r2SCAN meta-GGA predicts that Be3NbN3 (P-6m2) has an atomic volume of 8 Å^3/atom. r2SCAN meta-GGA gives ScTiBN (Cmcm) an atomic volume of 11 Å^3/atom. r2SCAN meta-GGA predicts that KNaPdTe2 (Pmmn) has an atomic volume of 30 Å^3/atom. r2SCAN+U gives La2CoRuO6 (R-3) an atomic volume of 12 Å^3/atom.